Simulation summary

r2SCAN+U gives triclinic Li₆Mn₁₅O₃₂ in P1̄ a volume per atom of 10 Å³/atom.

HSE06 predicts that triclinic Ag₃Cu₃P₂S₈ in P1 has a volume per atom of 20 Å³/atom.

r2SCAN+rVV10 gives Hg2SeS in R3m a volume per atom of 27 Å³/atom.

r2SCAN+rVV10 gives tetragonal Nd₄Cu₃Bi₈ in P4̄m2 a volume per atom of 27 Å³/atom.